MgPbSe3Sn in P3m1 / LAK (remark: doubtful) / mean electron effective mass 0.30 m_e
2H-aluminum nitride, (0001) biaxial strain, ε = -1% / WC / mean electron effective mass 0.30 m_e
YNiSb in F-43m / LDA / mean electron effective mass 0.74 m_e
cubic antiperovskite IK3O, at 2 GPa / r2SCAN / mean electron effective mass 0.35 m_e